compound; space group; system; theory; remark; result
monoclinic ZnGaInO4; P2/m, No. 10; Li dopant on a Zn site (Li_Zn), Ga and Zn ordered in rows, charge +1, spin 1, about C1 symmetry, nucleus: Ga with 5 O at 1.85 to 2.10 Å, 1.98 Å from the atom with the most spin, mean of 2 alike; r2SCAN on HSE06 geometries; -; "C_Q(⁶⁹Ga) 18.0 MHz; N↑ − N↓ in the atom's Voronoi cell -0.009 electrons"
a-HfO2 between two TiN(111) contacts (5.2 extra O/nm²); -; model's 45 N atoms bonded to six Ti in the electrode in a stack; PBEsol on r2SCAN geometries; "atoms' shifts narrowly missed their lab check; one small model of the interface; the stack has a lower, rebuilt form"; "mean N 1s XPS binding-energy shift (initial-state approximation, referenced to the mean line position inside the electrode) 0.29 eV; minimum initial-state N 1s core-level shift relative to the mean line inside the electrode -0.03 eV; max. initial-state N 1s BE shift vs. the mean BE inside the electrode 0.55 eV"